formula; symmetry; theory; result
cryolite-type ScNa3Cl6; -; r2SCAN+rVV10; "depth of the self-trapped hole's level 2.69 eV; hole self-trapping energy 1.045 eV"
orthorhombic Ga2SrB2O7; No. 63; r2SCAN+rVV10; bulk modulus 96 GPa